Simulation summary

formula, space group, case, theory, remark, result
NiSi, Pnma, "MnP-type structure, axes b < a < c, in tension along [010], other stresses relaxed", r²SCAN, -, distance between the Si-Si neighbours that the load stretches most (at 10% tensile strain) 2.770 Å; distance between the Si-Si neighbours that the load stretches most (at 12.5% tensile strain) 2.804 Å; distance between the Si-Si neighbours that the load stretches most (at 15% tensile strain) 2.830 Å; distance between the Si-Si neighbours that the load stretches most (at 15.8% tensile strain) 2.835 Å; distance between the Si-Si neighbours that the load stretches most (at 16.6% tensile strain) 2.840 Å; distance between the Si-Si neighbours that the load stretches most (at 17.5% tensile strain) 2.844 Å
surface step WCl5* + Si* → WCl4* + SiCl* on the (110) face of tungsten, -, -, optB88-vdW//rev-vdW-DF2, this method puts whole depositions too far uphill, reaction energy (each species adsorbed separately) -0.19 eV
Mo_Al at the Σ5 (310)[001] STGB of CsCl-type RuAl, -, "one Al atom replaced by solute per 0.84 nm² of GB, 2.5 Å from the boundary plane", r²SCAN, not checked against measurements, segregation energy from a substitutional site in bulk RuAl (negative if bound) 0.78 eV
reaction 2 Ni(Me-amd)2(g) + SiH3Cl(g) → Ni2Si(s) + 3 HMe-amd(g) + CH3NCCH2(g) + HCN(g) + H2(g) + HCl(g), -, "HMe-amd: N,N'-dimethylacetamidine, Me-amd: N,N'-dimethylacetamidinate", RPBE//rev-vdW-DF2, "this method missed its lab check, putting depositions too far uphill", electronic reaction energy -0.52 eV; reaction free energy with each gas at 1 bar (200 °C) -3.51 eV; reaction free energy with each gas at 1 bar (300 °C) -4.09 eV; reaction free energy with each gas at 1 bar (400 °C) -4.67 eV
reaction Ru(cymene)(tmm)(g) + 38 O3(g) → Ru(s) + 14 CO2(g) + 38 O2(g) + 10 H2O(g), -, "cymene: p-cymene, tmm: trimethylenemethane", ωB97M(2) with measured sublimation enthalpies, the same calculation in ωB97M-V missed its lab check, reaction enthalpy at 298 K -152.28 eV
m-HfO2(001)/a-SiO2 heterostructure, -, Hf atom (bonded to 6 O at 2.10 to 2.52 Å and 1 Hf at 3.81 Å; 1.9 Å from the defect's centre; 1.4 Å into the monoclinic HfO2 from the interface) at an O vacancy (charge -1; spin moment 1 μB; 1.5 Å into the monoclinic HfO2 from the interface) in a stack, r2SCAN ΔSCF on HSE06 geometries, atoms' shifts narrowly missed their lab check; one small model of the interface; the mean of any spin-split line; the frozen core made Hf's shifts 21% too large in test molecules, core-level Hf 4f binding-energy shift (relative to the same atom without the defect) -2.11 eV
Al(CH3)2* + TiI4* → Al(CH3)2I* + TiI3* step on the (110) surface of Al3Ti with Al termination, -, -, optB88-vdW//rev-vdW-DF2, this method puts whole depositions too far uphill; an adsorbate has partly split, reaction energy (each species adsorbed separately) -0.01 eV
(0001)-oriented β-Si3N4 with surface concentrations of 6.0 × 10¹⁴ NH2/cm² and 6.0 × 10¹⁴ NH/cm², -, "C atom (in C10H14IrO4; bonded to O and 2 C; one of 4 alike) of the adsorbed product of the step N-H* + Ir(acac)3 → N-Ir(acac)2* + Hacac, adsorbed at a surface density of 0.67 × 10¹⁴ per cm²", r2SCAN on r2SCAN+rVV10 geometries, "the product may have lower forms; less sure, as electrons probably drifted into a level that the hole pulls down", "Bader charge of C (with the core hole, counting its charge) -0.39 e; adsorbate's gain of Bader electrons with the core hole (which overstates the charge transfer) 0.31"
Pd2Si, P-62m, "isolated 1.12 nm thick (10-10) slab, 14 atomic layers thick, terminated on each side by Pd 0.34 Å above the next Si plane before relaxation, current in the [1-210] direction at 300 K", r²SCAN, not checked against measurements, ballistic conductance per width (Fermi level shifted by -0.2 eV) 5.11 G₀/nm; ballistic conductance per width (Fermi level shifted by -0.1 eV) 3.90 G₀/nm; ballistic conductance per width (Fermi level shifted by +0.1 eV) 5.33 G₀/nm; ballistic conductance per width (Fermi level shifted by +0.2 eV) 5.40 G₀/nm
sinoite (Si2N2O), -, "fluorine–vacancy defect pair (F_O–V_Si), charge -1, spin 1, about C1 symmetry, nucleus: F with 1 Si at 1.58 Å, part of the defect, 3.01 Å from the atom with the most spin", PBEsol on HSE06 geometries, in a test radical the isotropic part was over 25% off the all-electron value, isotropic ¹⁹F hyperfine coupling a -7.74 MHz; axial ¹⁹F hyperfine coupling b (A∥ = a + 2b) 1.30 MHz
"OH-terminated α-cristobalite SiO2(101), 4.9 single SiOH/nm²", -, "reaction O-Ta(NMe2)4* + H → O-Ta(NMe2)3* + HNMe2 (ligand's removal by a hydrogen atom; following O-H* + Ta(NMe2)5 → O-Ta(NMe2)4* + HNMe2; the grafted Ta is bonded to one O of the surface), lateral cell area of 1.63 nm²", transition-state theory on RPBE//r2SCAN+rVV10, not checked against measurements; an electron probably moves on adsorption; the surface has already gained unpaired spins, "log10 of the rate constant of crossing the barrier in s⁻¹ (from the adsorbed state, 100 °C) 8.4; log10 of the rate constant of crossing the barrier in s⁻¹ (from the adsorbed state, 200 °C) 9.5; log10 of the rate constant of crossing the barrier in s⁻¹ (from the adsorbed state, 300 °C) 10.2; log10 of the rate constant of crossing the barrier in s⁻¹ (from the adsorbed state, 400 °C) 10.6"
initially clean amorphous InGaZnO4 with 12.0 adsorbed H atoms per nm², -, "removal of one surface atom as H2O(g), A = 1.16 nm² per surface cell", rev-vdW-DF2//r2SCAN+rVV10, "not checked against measurements; a rebuilt layer, which a real surface needn't reach; an upper bound; one patch of a glass that a learned potential made", "removal energy (at the easiest site found, with any ligands taken from the surface) 1.23 eV"
the gas-phase addition Mo((CH3)3CN)2(N(CH3)2)2 + H2O → Mo((CH3)3CNH)((CH3)3CN)(N(CH3)2)2(OH), -, -, ωB97X-D3(BJ), -, Hirshfeld charge on the Mo in the product 0.82 e
a free-standing (101) film of 8 cation layers cut from polar orthorhombic (Pca21) HfO2, -, "polar axis c, at +1.5% biaxial strain, bare", r2SCAN+rVV10, not checked against measurements; it may have no barrier to the lower form; only metastable, vacuum level at the polarization's positive face minus that at its negative face -2.12 eV
"cation-anion co-doped bulk GaN in the graphite-like hexagonal phase (sheets held planar, Mg replacing 2.08% of cations and O replacing 2.08% of anions)", -, "σ = 0, single SQS configuration, Ga47MgN47O", r2SCAN+rVV10, -, effective coordination number of Ga 3.5; mean bond length of Ga 1.935 Å; effective coordination number of Mg 4.1; mean bond length of Mg 2.050 Å; effective coordination number of N 3.5; mean bond length of N 1.937 Å
third intermediate in the aqueous cleavage of the Si-N bond of Si(NH2)3-N(SiH3)2 (a cluster model of silicon nitride) by water (helped by H3PO4), -, "3 further explicit waters, etchant at 1 mol/L, associative path; at this point: adduct", ωB97M-V/SMD//B3LYP-D4, -, Si-N Wiberg bond order (bond to the leaving group) 0.73; intrinsic atomic orbital charge on the central Si 1.75 e; intrinsic atomic orbital charge on the leaving N -1.34 e; Si-O Wiberg bond order (new bond) 0.81